| Compound | Symmetry | Case | Theory | Remark | Result |
|---|---|---|---|---|---|
| tetragonal Al7La2Mg | No. 115 | - | MS1 | - | near-Fermi-level density of states (DOS, window half-width ≈ 0.4 eV) 0.437 states/eV per atom |
| Y2PtGa2 | C2/m | (010) surface, 6.4 Å film | hybrid DFT (HSE06) | - | E_vac − EF 3.82 eV |
| tetragonal CuAuSrSi2 | No. 119 | (100) facet, 6.4 Å thick layer | DFT (r2SCAN) | - | surface energy γ 1.06 J/m² |
| hexagonal Ni3Sc2Si | No. 194 | - | r²SCAN+rVV10 | - | formation energy from the elements -0.75 eV atom⁻¹ |
| rhombohedral ScYAsSe | No. 160 | neutral Va_Y, 52-atom supercell, referenced to the pure elements | DFT (r2SCAN) | - | E_f 2.53 eV |
| cubic TlHg2La | No. 225 | - | DFT-PBEsol | - | near-Fermi-level density of states (DOS, window half-width ≈ 0.4 eV) 0.431 states/eV per atom |
| CdHgZn6Te8 | Cm | - | DFT (r2SCAN) | - | cell parameter a 30.02 Å; cell parameter along the b axis 4.386 Å; c 7.587 Å |
| orthorhombic GaAl3P3Sb | No. 38 | - | DFT-PBEsol | - | hole effective mass (harmonic mean over directions) 0.196 mₑ; GH 41.31 GPa; Young's modulus (Voigt–Reuss–Hill average) 104.8 GPa; highest phonon frequency at q = 0 for the cell used in the calculation 412.1 1/cm; Poisson's ratio from the Hill-averaged bulk and shear moduli 0.269; theoretical Vickers hardness (Hv, empirical model) 6.237 GPa |
| tetragonal NbTiC2 | No. 123 | neutral Va_Ti, 32-atom supercell, referenced to the pure elements | DFT (r2SCAN) | - | E_f 6.59 eV |
| monoclinic NiPdY4 | No. 15 | (001) facet, 10.2 Å thick layer | GAM | - | E_vac − EF 2.94 eV |
| tetragonal CuAu3 | No. 139 | (100) facet, 4.0 Å thick layer | DFT (LDA) | - | E_vac − EF 5.22 eV |
| thortveitite-type In2Ge2O7 | C2/m | Pt substituting for In, 1 in 6 | mBEEF | doubtful: it includes the strain energy of another functional's geometry | ΔE_sub 5.07 eV |
| Al5As3Sb2 | R3m | (11-20) surface, 6.2 Å film | PET-MAD-S 1.6 (machine-learned potential) | - | surface energy γ 0.73 J/m² |
| orthorhombic PdNiTi2 | No. 65 | - | hybrid DFT (HSE06) | - | near-Fermi-level density of states (DOS, window half-width ≈ 0.4 eV) 0.917 states/eV per atom |
| orthorhombic SrBa2O3 | No. 70 | Cl_O (site 1 of 2), 1 out of 12 | hybrid DFT (HSE06) | doubtful: it includes the strain energy of another functional's geometry | ΔE_sub 2.24 eV |
| cubic Fe4SiGe3 | No. 229 | - | DFT (r2SCAN) | - | volume per atom 11.3 Å3/atom |
| rhombohedral Al6InP4As3 | No. 160 | Ge_P (site 3 of 4), 1 out of 12 | SevenNet-l3i5+D3(BJ) (machine-learned potential) | - | ΔE_sub 1.32 eV |
| triclinic V5O12 | No. 1 | neutral Va_V (site 4 of 5), 34-atom supercell | WC | doubtful: the cell, or its vacuum, may be too small for this result | net μ_spin per cell 3 μB; largest local spin magnetic moment μ_spin 1.837 μB |
| hexagonal Ir2Ti3Ge3 | No. 189 | Al_Ge, 1 out of 9 | DFT (LDA) | doubtful: it includes the strain energy of another functional's geometry | ΔE_sub -0.13 eV |
| orthorhombic InAu3Pd | No. 63 | (010) facet, 10.7 Å thick layer | DFT-PBEsol | - | E_vac − EF 5.00 eV |
| tetragonal In2ZnAg9 | No. 123 | neutral Va_In, 24-atom supercell, referenced to the pure elements | PET-OMat-S (machine-learned potential) | - | E_f 0.76 eV |
| monoclinic SnTiHf2Te8 | No. 10 | - | rev-vdW-DF2 | - | formation energy from the elements -0.59 eV atom⁻¹ |
| Sn5Te6 | C2/m | (110) surface, 6.2 Å film | WC | - | E_vac − EF 4.49 eV |
| tetragonal InCuMg2S4 | No. 121 | (100) facet, 5.6 Å thick layer | hybrid DFT (HSE06) | - | surface energy γ 1.03 J/m² |